According to GGA-PBE, the (111) surface of L12 PtFe3 in Pm-3m (8.6 Å film) has a net magnetization of 2.20 μB/atom.

At the AM05 level, Al1 C2 Fe6 In1 in No. 225 shows a net magnetization of 0.62 μB/atom.